Simulation summary

monoclinic HfO2 [P21/c], interstitial Ru, charge +3, spin 1/2, about Ci symmetry, nucleus: Ru with 6 O at 1.98 to 2.18 Å and 2 Hf at 2.58 Å, part of the defect and with the most spin
functional: PBEsol on HSE06 geometries
remark: not checked against measurements
quadrupole coupling eQVzz/h of ¹⁰¹Ru: 191 MHz